DFT results

an As vacancy near the interface of Al2O3 on As-terminated In0.5Ga0.5As(001), 9.7 Å into the In0.5Ga0.5As from interface 1, the upper As-terminated (001) face of In0.5Ga0.5As against Al2O3, at a site bonded to 2 Ga + 2 In by HSE06 (remark: one site in one model; one charge is only metastable; not converged with the cell's size; this method missed its lab check) → Fermi level position above the In0.5Ga0.5As VBM where the stable charge state changes between +1 and -1 0.71 eV, E_CBM(In0.5Ga0.5As) − ε(+1/-1) -0.19 eV, thermodynamic transition level ε(+1/-1) relative to the valence band maximum of amorphous Al2O3 4.77 eV, depth of the (+1/-1) defect level below the conduction band edge of amorphous Al2O3 0.67 eV, Fermi level position above the In0.5Ga0.5As VBM where the stable charge state changes between 0 and -1 0.66 eV, E_CBM(In0.5Ga0.5As) − ε(0/-1) -0.14 eV